First-principles data

Q: What does HSE06 + spin-orbit coupling give for holes in V$_{2}$Ta$_{2}$SrO$_{11}$ in Cm, No. 8?
A: The maximum PF/τ at 300 K is 9.2 ×10¹⁰ W/(m K² s), the maximum PF/τ at 600 K is 21 ×10¹⁰ W/(m K² s) and the maximum PF/τ at 900 K is 28 ×10¹⁰ W/(m K² s).